First-principles data

| formula | space group | system | functional | result | experimental value |
|---|---|---|---|---|---|
| CaI2O8 | P2, No. 3 | - | HSE06 hybrid DFT | theoretical band gap 3.4 eV | - |
| BaV2F7 | C2/c, No. 15 | - | r2SCAN meta-GGA | theoretical band gap 0.0 eV | - |
| RbScF4 | Pmmn, No. 59 | - | r2SCAN+rVV10 | density 3.55 g/cm³; energy above competing phases 29 meV/atom; cohesive energy 5.35 eV/atom | - |
| YMnGa | P-62m | - | DFT (PBE) | formation energy -0.3 eV/atom | - |
| NaAsF6 | Fm-3m, No. 225 | - | r2SCAN meta-GGA | bulk modulus 26 GPa | - |
| SnSe2 | R-3m, No. 166 | - | HSE06 hybrid DFT | theoretical band gap 1.0 eV | SnSe2 (P-3m1): band gap 1.05 eV (approximate value) |
| Tl2HgTe4 | Fddd, No. 70 | - | r2SCAN+rVV10 | density 7.67 g/cm³; energy above competing phases 43 meV/atom; cohesive energy 2.38 eV/atom; states at Fermi level 0.05 per eV per atom | - |
| BiCl3 | P21/c | - | r2SCAN+D4 | barrier to sliding 4.48 meV/Å²; barrier to sliding, at the harder gap if there are two 4.48 meV/Å² | - |
| BaSrLu2O5 | Cmcm, No. 63 | - | r2SCAN meta-GGA | net magnetic moment 0.0 μB/atom | - |
| BaBeSiO4 | P63, No. 173 | start: r²SCAN | GW (G₀W₀@r2SCAN) | theoretical band gap 7.5 eV | - |
| Fe3Al10 | P63/mmc, No. 194 | spin polarization neglected | r2SCAN meta-GGA | density 4.00 g/cm³; cohesive energy 4.02 eV/atom; states at Fermi level 0.682 per eV per atom | - |
| Cs6Cr5S8 | Cm | - | r2SCAN meta-GGA | formation energy -1.1 eV/atom | - |
| AgCuO2 | C2/m, No. 12 | - | HSE06 hybrid DFT | formation energy -0.3 eV/atom | - |
| La(CN2)F | P21/m, No. 11 | - | r2SCAN meta-GGA | density 4.88 g/cm³; cohesive energy 6.29 eV/atom | - |
| RbPaS3 | Pm-3m, No. 221 | - | r2SCAN meta-GGA | density 4.72 g/cm³; energy above competing phases -64 meV/atom; cohesive energy 5.02 eV/atom | - |
| ordered Sr0.5Ca2.5P2 | C2, No. 5 | - | LAK | formation energy -1.2 eV/atom | - |